Q: What does r2SCAN+U give for Nb3VO6 (C2221)?
A: The E_f is -2.63 eV atom⁻¹.

Q: What does r2SCAN+U give for Cs3NiO2(O2) (P21/c)?
A: The E_f is -1.17 eV atom⁻¹.